First-principles data

We ran GGA-PBEsol on NbTiO₄ (#115) (under 6 GPa) and found that its a is 3.425 Å, its lattice parameter c is 4.980 Å, its ρ_calc is 5.820 g/cm^3, its mean distance to the closest neighbouring atom is 1.960 Å, its shortest O–neighbor distance in the first coordination shell is 1.958 Å and its maximum first-shell O–neighbour separation r_max is 1.961 Å.
When GaInZn₃O₆ (#160) is calculated with PET-MAD-S 1.6 (machine-learned potential), the volume is 11.7 Å³ per atom.
When AlCo₃ (#187) is calculated with LAK, the net spin moment is 1.31 μB/atom.
We ran PET-OMAD-S+D3(BJ) (machine-learned potential) on willemite-II Si₃N₄ (#220) (+3% isotropic strain within the (001) plane) and found that its strain energy is 18.42 meV/atom and its avg. in-plane stress (+ = tension) is 10.18 GPa.
When theta-Ni₂Si is calculated with GGA-PBEsol, the electronic density of states near the Fermi level (within about 0.2 eV) is 0.586 states/eV per atom.
We ran PBEsol+D3 on Zn₂CdMg₃O₆ (#8) (+2.4% isotropic strain within the (001) plane) and found that its strain energy is 5.223 meV/atom and its avg. in-plane stress (+ = tension) is 2.465 GPa.
When ZrN (P63/mmc) (+0.5% uniaxial strain along [0001]) is calculated with SevenNet-l3i5 (machine-learned potential), the lowest q = 0 optical phonon frequency ν_opt (minus sign if imaginary) is 167.8 cm-1.
When CoTe₂ (#194) is calculated with LAK, the Fermi-level density of states is 0.443 states/eV per atom.